Simulation summary

the gas-phase reaction HfI4 + HF → HfFI3 + HI was studied in r2SCAN-D4//PBE0-D3(BJ) (remark: not checked against measurements; the barrier from the reactants' complex may be much higher), where its activation enthalpy at 298 K (one step, from separated reactants) equals -5.7 kJ/mol.

the gas-phase silylation TiCl4 + Si2H6 → Ti(SiH3)Cl3 + SiH3Cl was studied in r2SCAN-D4//ωB97X-D3(BJ) (remark: not checked against measurements), where its activation enthalpy at 298 K (from separated reactants, singlet path) equals 168.8 kJ/mol.